Calculated properties

1. P63/mmc Tm(10-10) on R-3m Bi2Te3(0001): r²SCAN+rVV10 (remark: this method failed a lab check: work of separation) interface separation energy 2.23 J m-2
2. PtTeSe/Sb2Te2Se heterobilayer: HSE06 with r²SCAN's spin-orbit shift theoretical Eg(Sb2Te2Se) 0.762 eV, theoretical Eg(PtTeSe) 1.13 eV